First-principles data

With r2SCAN meta-GGA, we obtain for lithium indium selenide (LiInSe2) [R-3m, no. 166] a cell volume per atom of 21.6 Å3/atom.
Calculations on B20 cobalt monosilicide [P213, no. 198] with HSE06 hybrid DFT yield a computed bandgap energy of 0.00 eV.
Calculations on Al2Na2OSe3 [C2, no. 5] with DFT (PBEsol) yield a lowest zone-center optical phonon frequency (negative if imaginary) of 59.27 cm-1, an orientationally averaged electronic relative permittivity εr,∞ of 4.571 and a directionally averaged long-wavelength refractive index of 2.138.
Calculations on TiIrRhCd intermetallic [F-43m, no. 216] with PET-OMat-S (machine-learned potential) yield an isotropic shear modulus μ (Hill approximation) of 62.89 GPa, an isotropic Young's modulus in the Voigt–Reuss–Hill (VRH) scheme of 169.7 GPa, a Poisson's ratio νH in the Hill approximation of 0.349, a vL (polycrystal) of 4.757 km/s, a transverse sound velocity vt of the polycrystalline aggregate of 2.292 km/s and an elastic Debye temperature θD of 305.7 K.